{"formula": "Ti3Ru4Cu", "sg": "Pmmm, no. 47", "xc": "LAK", "remark": "doubtful: it includes the strain energy of another functional's geometry", "formation energy [eV atom⁻¹]": -0.5}
{"formula": "Ga2AlAs3", "sg": "Cmc21, no. 36", "xc": "PBEsol+D3", "remark": "doubtful: it includes the strain energy of another functional's geometry", "formation energy [eV atom⁻¹]": -0.4}
{"formula": "Nb4InZnC2", "sg": "P-6m2, no. 187", "xc": "hybrid DFT (HSE06)", "remark": "doubtful: it includes the strain energy of another functional's geometry", "formation energy [eV atom⁻¹]": -0.5}
{"formula": "VCrIr3Ni3", "sg": "P-6m2, no. 187", "xc": "DFT (r2SCAN)", "formation energy [eV atom⁻¹]": -0.2}
{"formula": "InGa5Sb6", "sg": "R3, no. 146", "xc": "hybrid DFT (HSE06)", "formation energy [eV atom⁻¹]": -0.2}
{"formula": "Sc3TiAu4", "sg": "P4/mmm", "xc": "hybrid DFT (HSE06)", "remark": "doubtful: it includes the strain energy of another functional's geometry", "formation energy [eV atom⁻¹]": -0.7}
{"formula": "Mg3Ta2NbPt6", "sg": "Cmmm, no. 65", "xc": "r2SCAN+SOC", "formation energy [eV atom⁻¹]": -0.8}
{"formula": "BaMgAsF", "sg": "P4/nmm, no. 129", "xc": "DFT-PBEsol", "formation energy [eV atom⁻¹]": -2.1}
{"formula": "BaSrTlTaO6", "sg": "F-43m, no. 216", "xc": "hybrid DFT (HSE06)", "formation energy [eV atom⁻¹]": -2.4}
{"formula": "Sb2Ga2S5Se", "sg": "C2, no. 5", "xc": "hybrid DFT (HSE06)", "formation energy [eV atom⁻¹]": -0.4}
{"formula": "Ga2B2AsPSb2", "sg": "C2, no. 5", "xc": "hybrid DFT (HSE06)", "formation energy [eV atom⁻¹]": 0.0}
{"formula": "Cu2AlGaSe2Te2", "sg": "C2, no. 5", "xc": "DFT-PBEsol", "formation energy [eV atom⁻¹]": -0.4}
{"formula": "Rb2TeBr4", "sg": "I4/mmm, no. 139", "xc": "hybrid DFT (HSE06)", "formation energy [eV atom⁻¹]": -1.3}
{"formula": "Ba3Mg2As4", "sg": "C2/m, no. 12", "xc": "PET-MAD-S 1.6 (machine-learned potential)", "formation energy [eV atom⁻¹]": -1.2}
{"formula": "TiNbMg", "sg": "Imm2, no. 44", "xc": "DFT (LDA)", "remark": "doubtful: it includes the strain energy of another functional's geometry", "formation energy [eV atom⁻¹]": 0.2}
{"formula": "InAlPSb", "sg": "P-4m2, no. 115", "xc": "DFT (r2SCAN)", "formation energy [eV atom⁻¹]": -0.3}